At the r²SCAN+rVV10 level, the reaction O-H* + PCl3 → O-PCl2* + HCl (first ligand exchange) on hydroxylated monoclinic HfO₂(1̄11), with 2.3 terminal OH and 2.3 bridging OH per nm² (1.31 nm² supercell) shows a P–O interatomic distance for the new bond in the product structure of 1.52 Å.